| compound | space group | system | theory | remark | result | expt. |
|---|---|---|---|---|---|---|
| CuPt-ordered Ga2AsSb | R3m | - | DFT-r2SCAN | - | density of states within about 0.2 eV of the Fermi energy 0.016 states/eV per atom | - |
| TiBiS2 | P-6m2 | - | TM | - | density of states within about 0.2 eV of the Fermi energy 0.490 states/eV per atom; average Fermi velocity 4.916 10⁵ m/s; electron spin polarization in an energy window around E_F -7.66 %; maximum atom-resolved spin moment 0.504 μ_B | - |
| CaY2Ru | P4/mmm | - | DFT-HSE06 | - | density of states within about 0.2 eV of the Fermi energy 0.466 states/eV per atom | - |
| CaNiBN | P4/nmm, #129 | - | DFT-r2SCAN | - | density of states within about 0.2 eV of the Fermi energy 0.144 states/eV per atom; arithmetic mean of the Voigt and Reuss shear moduli 78.89 GPa; Hill Young's modulus E_H 198.7 GPa; elastic stiffness constant C11 219.6 GPa; elastic stiffness constant C12 101.2 GPa; elastic stiffness constant C13 90.74 GPa | - |
| CrB-type niobium monoboride | - | (010) plane strained biaxially by +4.5%, remaining dimensions unchanged | OFR2 | - | density of states within about 0.2 eV of the Fermi energy 0.240 states/eV per atom; average Fermi velocity 5.228 10⁵ m/s; E(ε) − E(0) 86.70 meV/atom; avg. in-plane stress (+ = tension) 24.87 GPa | - |
| TaNbWCu3 | Pm | - | BLYP | - | density of states within about 0.2 eV of the Fermi energy 0.766 states/eV per atom | - |
| Ca4GeAs | P4/mmm | - | BEEF-vdW | - | density of states within about 0.2 eV of the Fermi energy 0.462 states/eV per atom | - |
| Tl4GeSb2Te | I-42m, #121 | - | DFT-r2SCAN | - | density of states within about 0.2 eV of the Fermi energy 0.058 states/eV per atom | - |
| MnNi2Ga | P4/mmm, #123 | - | BLYP | - | density of states within about 0.2 eV of the Fermi energy 0.603 states/eV per atom; average Fermi velocity 3.201 10⁵ m/s; electron spin polarization in an energy window around E_F -49.95 %; maximum atom-resolved spin moment 3.353 μ_B | MnNi2Ga (Fm-3m): ordered moment 2.27 μB (for Mn, 230 K, Mn on Mn site) |
| tungsten hemiboride (W2B) | I4/mcm, #140 | - | DFT-PBEsol | - | density of states within about 0.2 eV of the Fermi energy 0.578 states/eV per atom | - |
| tantalum digermanide (TaGe2) | P4/nmm, #129 | - | PBEsol+SOC | - | density of states within about 0.2 eV of the Fermi energy 0.381 states/eV per atom | - |
| Ga2AlAsSb2 | P3m1 | +0.75% uniaxial strain along [0001] | DFT (LDA) | - | density of states within about 0.2 eV of the Fermi energy 0.036 states/eV per atom; E(ε) − E(0) 0.485 meV/atom; applied uniaxial stress (σ > 0 for tension) 0.822 GPa | - |
| IrCu3Ag2 | P-3m1, #164 | - | DFT-PBEsol | - | density of states within about 0.2 eV of the Fermi energy 0.536 states/eV per atom; arithmetic mean of the Voigt and Reuss shear moduli 63.30 GPa; Hill Young's modulus E_H 169.4 GPa; elastic stiffness constant C11 297.2 GPa; elastic stiffness constant C12 135.1 GPa; elastic stiffness constant C13 109.6 GPa | - |
| Si7C | Amm2, #38 | - | SG4 | - | density of states within about 0.2 eV of the Fermi energy 0.136 states/eV per atom | - |
| YAsTe | P4/nmm, #129 | fixed ScAsTe cell | DFT-PBEsol | - | density of states within about 0.2 eV of the Fermi energy 0.320 states/eV per atom | - |
| La4GaPS2 | P2/m, #10 | - | r2SCAN+SOC | - | density of states within about 0.2 eV of the Fermi energy 0.343 states/eV per atom | - |
| L21 YPd2Sn | - | - | r2SCAN+SOC | - | density of states within about 0.2 eV of the Fermi energy 0.477 states/eV per atom; average Fermi velocity 5.374 10⁵ m/s | - |
| Pb2TaO4 | I4/mmm | at 2 GPa | DFT (LDA) | - | density of states within about 0.2 eV of the Fermi energy 0.347 states/eV per atom | - |
| SrPdCu2 | R-3m | - | DFT-HSE06 | doubtful | density of states within about 0.2 eV of the Fermi energy 0.299 states/eV per atom | - |
| ScWV4 | F-43m, #216 | - | rMS-RPBEl | doubtful: the average over energy may be far from the value at the Fermi level itself, and can even change the other way | density of states within about 0.2 eV of the Fermi energy 1.933 states/eV per atom | - |
| Y2BiO2 | I4/mmm, #139 | - | DFT-r2SCAN | - | density of states within about 0.2 eV of the Fermi energy 0.116 states/eV per atom | - |
| YZrIr2Al | I-4m2 | -1.2% uniaxial strain along [001] | HSEsol+SOC | - | density of states within about 0.2 eV of the Fermi energy 0.510 states/eV per atom; E(ε) − E(0) 1.434 meV/atom; applied uniaxial stress (σ > 0 for tension) -1.732 GPa | - |
| La3Ag | P4/mmm, #123 | - | DFT (LDA) | - | density of states within about 0.2 eV of the Fermi energy 1.449 states/eV per atom; average Fermi velocity 2.955 10⁵ m/s | - |
| MoPt2-type CrNi2 | - | - | DFT-PBEsol | - | density of states within about 0.2 eV of the Fermi energy 0.940 states/eV per atom; average Fermi velocity 2.814 10⁵ m/s; arithmetic mean of the Voigt and Reuss shear moduli 125.3 GPa; Hill Young's modulus E_H 323.7 GPa; Poisson's ratio ν_H in the Hill approximation 0.292; polycrystalline P-wave velocity 6.900 km/s | - |